Q: What does r2SCAN+rVV10 give for the etch step (*O)2SiF2 + HCl(g) + NH3(g) → (*O)SiClF2 + *OH + NH3(g) (HCl breaking the Si-O back bond, with NH3 as the proton's relay; once the site has reacted with 1 HF) on α-cristobalite SiO$_2$ cut along the (101) plane and hydroxylated to 4.9 Q³ Si–OH groups per nm² (computational cell spanning 1.63 nm² in the surface plane) (remark: not checked against measurements; a proton is already shared or passed in the adsorbed state)?
A: The co-adsorption energy of both molecules before reaction (negative if bound) is -1.99 eV.

Q: What does HSE06-D3(BJ)//r2SCAN+rVV10 with a ωB97M-V cluster correction give for the reaction N-GaMe2* + NH3 + NH3 → N-GaMe(NH2)* + CH4 + NH3 (co-reactant's ligand exchange; following N-H* + GaMe3 → N-GaMe2* + CH4; the grafted Ga is bonded to one N and one NH2 of the surface) on (0001)-oriented beta-Si$_3$N$_4$ with surface concentrations of 6.0 NH$_2$/nm2 and 6.0 NH/nm2 (calculated in a cell of 1.50 square nanometers) (remark: not checked against measurements)?
A: The co-adsorption energy of both molecules before reaction (negative if bound) is -0.78 eV and the reaction energy (from the separated reactants to the adsorbed products, before desorption) is -0.79 eV.